Calculated properties

HISS run on N on O's site with added H near the interface of amorphous HfO2 on amorphous In2O3, 5.5 Å into the amorphous In2O3 from interface 1 (remark: one site in one model; includes a wider rearrangement of the stack; an unsure charge correction; the passivant doesn't stay bonded at the defect; a nearby site is lower; a lower state of another sort isn't counted; not checked against measurements) finished: hydrogen binding energy (positive when bound, relative to the free atom) for a charge-conserving reaction at q = +5 = 2.25 eV